DFT results

We ran HSE06 on Ir on Al's site in wurtzite AlN (P63mc) (charge -1, spin 3/2, about C3v symmetry, nucleus: N with 3 Al at 1.84 to 1.85 Å and 1 Ir at 2.14 Å, 2.14 Å from the atom with the most spin, mean of 3 alike) and found that its ¹⁴N isotropic hyperfine coupling constant is 5.77 MHz, its dipolar hyperfine coupling T of ¹⁴N (A∥ = A_iso + 2T) is 1.27 MHz, its ¹⁴N nuclear quadrupole coupling constant is 1.56 MHz, its asymmetry parameter of the electric-field-gradient (EFG) tensor is 0.16, its N↑ − N↓ in the atom's Voronoi cell is 0.169 electrons and its spin-up minus spin-down s occupation in the atom's PAW sphere is 0.007 electrons.

We ran PBEsol on HSE06 geometries on a Mg–vacancy defect pair (MgB–VN) in h-boron nitride (P6₃/mmc) (at the measured lattice, charge +1, spin 1/2, about Cs symmetry, nucleus: N with 3 B at 1.46 to 1.49 Å, 2.5 Å from the atom with the most spin, mean of 2 alike) and found that its ¹⁴N isotropic hyperfine coupling constant is 2.33 MHz, its dipolar hyperfine coupling T of ¹⁴N (A∥ = A_iso + 2T) is 0.56 MHz, its ¹⁴N nuclear quadrupole coupling constant is 0.62 MHz and its N↑ − N↓ in the atom's Voronoi cell is 0.009 electrons.

We ran HSE06 on an Al–F defect pair (AlGa–FN) in wurtzite gallium(III) nitride (charge +1, spin 1/2, about Cs symmetry, nucleus: N with 4 Ga at 1.94 to 1.95 Å, 1.94 Å from the atom with the most spin, mean of 2 alike) (remark: this charge is never the stable one) and found that its ¹⁴N isotropic hyperfine coupling constant is 18.7 MHz, its dipolar hyperfine coupling T of ¹⁴N (A∥ = A_iso + 2T) is 2.26 MHz, its N↑ − N↓ in the atom's Voronoi cell is 0.049 electrons, its spin-up minus spin-down s occupation in the atom's PAW sphere is 0.006 electrons and its net p-electron spin within the atom's projector augmented-wave sphere is 0.028 electrons.

We ran HSE06 on substitutional Hg on the Si site (HgSi) in beta-trisilicon tetranitride (P6₃/m) (charge -1, spin 1/2, about Cs symmetry, nucleus: N with 2 Si at 1.68 to 1.69 Å and 1 Hg at 2.16 Å, with the most spin) and found that its ¹⁴N isotropic hyperfine coupling constant is 30.4 MHz, its dipolar hyperfine coupling T of ¹⁴N (A∥ = A_iso + 2T) is 24.3 MHz, its ¹⁴N nuclear quadrupole coupling constant is 4.81 MHz, its asymmetry parameter of the electric-field-gradient (EFG) tensor is 0.86, its N↑ − N↓ in the atom's Voronoi cell is 0.471 electrons and its spin-up minus spin-down s occupation in the atom's PAW sphere is 0.017 electrons.